Simulation summary

Calculations on $\mathrm{Li_{Al}}$ in Ni$_{2}$Al$_{3}$ (space group #164) (lowest-energy inequivalent site, rich limits bounded by the elemental phases or spontaneous vacancy formation, competing compounds not considered) with optB86b-vdW on r2SCAN geometries (remark: not checked against measurements) yield a solution energy (Ni-rich, Li from bulk Li) of 0.26 eV and a solution energy (Al-rich, Li from bulk Li) of 1.29 eV.